InPd4Y2Si3 [P-4m2] by r2SCAN meta-GGA => principal EFG component V_zz at the Y site 3.66 ×10²¹ V/m², η_Q(Y) 0.49, principal EFG component V_zz at the In site -9.53 ×10²¹ V/m², η_Q(In) 0.00, magnitude of the In quadrupole coupling constant 178 MHz, highest In NQR frequency 29.6 MHz
MgNiPd6 [P4/mmm] by r2SCAN meta-GGA => principal EFG component V_zz at the Mg site 0.03 ×10²¹ V/m², principal EFG component V_zz at the Ni site 7.32 ×10²¹ V/m², η_Q(Ni) 0.00, magnitude of the Ni quadrupole coupling constant 28.7 MHz, highest Ni NQR frequency 14.3 MHz
Y3Ge3Si2 [P-62m] by r2SCAN meta-GGA => principal EFG component V_zz at the Si site -3.10 ×10²¹ V/m², η_Q(Si) 0.00
Au2AgRbS2 [C2/m] by r²SCAN+rVV10 => principal EFG component V_zz at the Rb site -3.40 ×10²¹ V/m², η_Q(Rb) 0.61, magnitude of the Rb quadrupole coupling constant 11.0 MHz, highest Rb NQR frequency 5.83 MHz, principal EFG component V_zz at the Ag site -17.6 ×10²¹ V/m², η_Q(Ag) 0.12
SnLa2Si [P2_1/m] by r2SCAN meta-GGA => principal EFG component V_zz at the Sn site -16.2 ×10²¹ V/m², η_Q(Sn) 0.65, principal EFG component V_zz at the Si site -3.32 ×10²¹ V/m², η_Q(Si) 0.14
NaTlAc2Te4 [P2/m] by r²SCAN+rVV10 => principal EFG component V_zz at the Na site 0.032 ×10²¹ V/m², η_Q(Na) 0.77, magnitude of the Na quadrupole coupling constant 0.082 MHz, highest Na NQR frequency 0.045 MHz, principal EFG component V_zz at the Tl site -0.47 ×10²¹ V/m², η_Q(Tl) 0.17
RuFeV6 [Cmmm] by r2SCAN meta-GGA => principal EFG component V_zz at the Fe site 3.00 ×10²¹ V/m², η_Q(Fe) 0.08, principal EFG component V_zz at the Ru site 7.46 ×10²¹ V/m², η_Q(Ru) 0.04, magnitude of the Ru quadrupole coupling constant 82.9 MHz, highest Ru NQR frequency 24.9 MHz
Ta9O25P [I-4] by r2SCAN meta-GGA => principal EFG component V_zz at the P site 1.99 ×10²¹ V/m², η_Q(P) 0.00
YTeO6N [Cmce] by r²SCAN+rVV10 => principal EFG component V_zz at the Te site -50.7 ×10²¹ V/m², η_Q(Te) 0.31
Li3TaO4 (lithium orthotantalate) [C2/m] by r2SCAN meta-GGA => principal EFG component V_zz at the Ta site -42.7 ×10²¹ V/m², η_Q(Ta) 0.52, magnitude of the Ta quadrupole coupling constant 3273 MHz, highest Ta NQR frequency 682 MHz
Pt2CoS4 [Imma] by r2SCAN meta-GGA => principal EFG component V_zz at the Co site -2.95 ×10²¹ V/m², η_Q(Co) 0.50, magnitude of the Co quadrupole coupling constant 29.9 MHz, highest Co NQR frequency 6.25 MHz
MnMoLaSi2 [I-4m2] by r2SCAN meta-GGA => principal EFG component V_zz at the Si site -2.86 ×10²¹ V/m², η_Q(Si) 0.86